We ran r2SCAN+rVV10 on the band of the rock of CH2 bonded to C and N (mixed with the rock of CH3 bonded to C; one mode per cell) at the reacting site after the step Si-H* + Hf(NEtMe)4 → Si-NEtMe* + HfH(NEtMe)3 on (2×1)-reconstructed Si(100) surface with each dimer atom capped by a single H (lateral cell size 1.2 nm²) (remark: not checked against measurements; this method's intensities are noisy on Si and Ge, and weak ones by twofold or more; the product may have lower forms) and found that its infrared intensity (per cell, field normal to the surface) is 2.4 km/mol. When the reaction HfCp(OMe)3 → Hf(C5H5)(OMe)2* + OMe* (HfCp(OMe)3 = (cyclopentadienyl)trimethoxohafnium) on wurtzite CoO(0001) with 5.7 bridging OH per nm² (a model of cobalt's native oxide) (1.40 nm² cell) is calculated with optB88-vdW//r2SCAN+rVV10 (remark: not checked against measurements; other bonds change too; this method nearly closes the oxide's gap), the reaction energy (from the separated reactants to the adsorbed products, with the surface annealed) is -2.11 eV. When a Cr substitutional on Ga in β-Ga2O3 (space group C2/m) (charge +1, spin 1, on the Ga site with 6 O at a mean 2.00 Å, about Cs symmetry, nucleus: Ga with 6 O at 1.93 to 2.10 Å, 3.06 Å from the atom with the most spin, mean of 2 alike) is calculated with r2SCAN on HSE06 geometries (remark: the isotropic part lacks core polarization; in a test radical the isotropic part was over 25% off the all-electron value), the isotropic ⁶⁹Ga hyperfine coupling a is 43.2 MHz and the axial ⁶⁹Ga hyperfine coupling b (A∥ = a + 2b) is 1.45 MHz. When the dissociation of adsorbed SiH2I2 into adsorbed SiH2I and I on Si/Ti-terminated C54 TiSi2(131) (a < b < c setting) is calculated with RPBE//rev-vdW-DF2 (remark: an adsorbate has partly split; it probably has a faster way to split), the activation barrier from the adsorbed reactant is 0.07 eV. When the splitting of adsorbed CH3C(CH2)CH3 into adsorbed CH3C(CH2)CH2 and one hydrogen adatom on the nitrogen-terminated (10-11) plane of epsilon-phase TaN is calculated with RPBE//rev-vdW-DF2, the activation barrier from the adsorbed reactant is 0.56 eV and the energy of the transition state relative to the gas-phase reactant is -0.01 eV. We ran r2SCAN+rVV10 on the etch step *Al + *OH + HBr(g) → *Al-Br + H2O(g) (HBr turning OH into H2O) on hydroxylated α-Al2O3(1-102), with 4.1 terminal OH and 4.1 bridging OH per nm² (lateral cell area of 1.22 nm²) and found that its zero-point correction to the reaction energy (from the separated reactants to the separated products) is 0.06 eV. We ran HSE06 ΔSCF on r2SCAN geometries on a P substitutional on N in β-Si3N4 (space group P6_3/m) (charge +2, on the N site with 3 Si at 1.73 Å, atom: P with 1 N at 1.85 Å and 3 Si at 2.19 Å, part of the defect) (remark: such values missed their lab check, which had only other elements) and found that its core-level P 2p binding-energy shift (relative to P on Si's site at charge +1) is -2.99 eV. When the aqueous oxidation of the Si-H bond of Si(SiH3)(CH3)(OH)-H (a cluster model of silicon with carbon) by H2O2 (3 additional explicit water molecules, 1 M etchant, stepwise oxidation) is calculated with LC-ωPBE-D3(BJ)/SMD//B3LYP-D4 (remark: this method missed its lab check; in ωB97M-V/SMD it lies below a neighboring minimum, so is no barrier from that side), the Gibbs energy of the first transition state relative to the separated reactants (Si-O forms and 2 H transfers, 25 °C) is 91.9 kJ/mol. We ran r2SCAN on r2SCAN+rVV10 geometries on reacted EtSH (split into C2H5S (on Rh) and H (on Rh)) on clean Rh(111) (1.01 nm⁻² coverage) (remark: other products may be lower) and found that its work function with the adsorbate is 4.19 eV. We ran r2SCAN + T-matrix and Boltzmann transport on a Ge substitutional on Zn in zinc indium gallium oxide (ZnInGaO4) (space group R3m) (ordered structure, +2 charge state, defect concentration 1×10²⁰ cm⁻³, 300 K, RTA, electron-phonon scattering neglected) (remark: this method missed its lab check on dopants that give free carriers; the defect's scattering is probably a little low; the real, disordered material conducts heat much less well) and found that its phonon frequency (below which 50% of the heat is carried) is 1.5 THz and its phonon mean free path (below which 50% of the heat is carried) is 230 nm. We ran r2SCAN on V_O with 2 added H near the a-Al2O3/a-InGa3Zn2O8 interface (z = 1.1 Å into amorphous InGa3Zn2O8, with z = 0 at interface 1) (remark: one site in one model; a lower structure may be missing; includes a wider rearrangement of the stack; not checked against measurements) and found that its binding energy (positive if bound) relative to 2 free H atoms (charge +2 before and after) is 5.24 eV and its binding energy (positive if bound) relative to 2 free H atoms (Fermi level at the CBM of amorphous InGa3Zn2O8) is 5.24 eV. When an added F atom (bonded to 1 C at 1.39 Å; 0.5 Å into the amorphous SiO2 from the interface at the Si face (0001) of 4H-SiC) at a C dangling bond (backed by three C, a C on a Si site of the top layer) with added F (charge 0; 0.2 Å into the 4H-SiC from the interface at the Si face (0001) of 4H-SiC) in a stack of SiO2 on the polar planes of SiC (4H polytype, model 4) is calculated with PBEsol ΔSCF on HSE06 geometries (remark: atoms' shifts narrowly missed their lab check; one small model of the interface), the core-level F 1s binding energy (from the valence band maximum of 4H-SiC, calibrated to one measured line) is 684.72 eV. We ran r2SCAN+rVV10//rev-vdW-DF2 on CO2 adsorbed on NiSi(111) exposing both Ni and Si atoms (remark: the same calculation in rev-vdW-DF2 missed its lab check on binding energies) and found that its harmonic free energy of adsorption at 10 Pa (200 °C) is 0.09 eV, its harmonic free energy of adsorption at 10 Pa (300 °C) is 0.33 eV and its harmonic free energy of adsorption at 10 Pa (400 °C) is 0.57 eV. When the tetragonal P42/nmc phase of ZrO2 in which yttrium replaces 6.25% of the cations, filling consecutive cation planes normal to the polar phase's b axis one at a time, and 1.56% of the oxygen atoms are removed for charge balance (fully relaxed Zr30Y2O63 supercell) is calculated with HSE06 on r2SCAN+rVV10 geometries (remark: not checked against measurements), the computed band gap (counting any defect levels) is 5.5 eV. When an In atom (bonded to 5 O at 2.07 to 2.32 Å) in a-InGaZnO (In:Ga:Zn = 3:1:1) (quenched structure 4, no defects) is calculated with LAK on r2SCAN geometries (remark: such values missed their lab check, which had only other elements; a learned potential made the glass; the sign means little, as η is near 1), the quadrupole coupling C_Q of ¹¹⁵In is 197 MHz. We ran HSE06 on r2SCAN geometries on glide on (110) with slip vector 1/2[1-10] in zinc selenide (ZnSe) (space group F-43m) (remark: not checked against measurements; the true top may lie between two points) and found that its unstable stacking fault energy (also relaxed sideways) is 716 mJ/m². When interstitial H next to interstitial N in wurtzite GaN (space group P63mc) (charge 0) is calculated with r2SCAN, the Bader charge of N (one atom 2.7 Å from the defect's centre) is -1.61 e, the Bader charge of Ga (one atom 2.8 Å from the defect's centre) is 1.61 e, the Bader charge of N (one atom 2.8 Å from the defect's centre) is -1.61 e, the Bader charge of Ga (one atom 2.9 Å from the defect's centre) is 1.61 e, the Bader charge of Ga (one atom 3.0 Å from the defect's centre) is 1.61 e and the Bader charge of Ga (one atom 3.2 Å from the defect's centre) is 1.62 e. We ran r2SCAN+rVV10 on single-atom In on a suspended graphene monolayer with a 21.8° misorientation tilt grain boundary built from pentagons and heptagons (as adsorbed) (remark: the spin state depends on the k-mesh) and found that its Hirshfeld moment of In is 0.01 μB and its net spin moment is 0.49 μB. When the aq. reaction producing SiH3F + GeH4 from HF + SiH3(GeH3) (undissociated solutes at 1 mol L⁻¹ in pure water, no explicit solvent molecules) is calculated with DLPNO-CCSD(T)/CBS//B3LYP-D4 plus ωB97M-V/SMD solvation (remark: checked against only a few measurements; the continuum hydrates HF too weakly), the Gibbs energy of reaction at 25 °C is -96.5 kJ/mol. We ran r2SCAN on an Al substitutional on In neighboring a C substitutional on O in c-In2O3 (charge +4, C1 symmetry, local vibrational mode: the 4th highest of 7 found about its light atoms) (remark: its lab check passed, but had no case like this; further local modes may be missing) and found that its harmonic wavenumber is 768 cm-1. When a monolayer of SnSe isostructural with SnS (+2% biaxial strain, nonpolar reference structure in the polar cell) is calculated with r2SCAN (remark: not checked against measurements), the energy relative to the polar form is 224.69 meV per 4-atom cell. We ran RPBE on r2SCAN geometries on Ti substituting for Ta in amorphous Ta4N5 (averaged over the different sites) (remark: not checked against measurements; a learned potential made the glass; some hops don't start from their lowest state; sites were chosen for an easy hop of the host's atom) and found that its binding energy to a neighbouring Ta vacancy (positive if they attract) is -0.16 eV, its barrier to hop into a neighbouring Ta vacancy is 0.72 eV and its activation energy of the vacancy hop relative to Ta's own (barrier difference less binding) is -0.26 eV. When gaseous AlCl(AsH3) (name: (arsine)chloroaluminium) is calculated with ωB97X-D3(BJ), the Al-Cl distance is 2.175 Å, the Al-As distance is 3.195 Å and the As-Al-Cl angle is 76 degrees. When the reaction Ru(acac)(CO)* → Ru(acac)* + CO* on Ru(10-15) (acac: acetylacetonate) is calculated with rev-vdW-DF2, the Ru-C distance in the transition state (breaking bond) is 2.29 Å, the magnitude of the transition state's imaginary frequency (rigid slab) is 154 cm-1, the net Bader charge on the adsorbate in the transition state is -0.91 e and the zero-point correction to the forward barrier is -0.01 eV.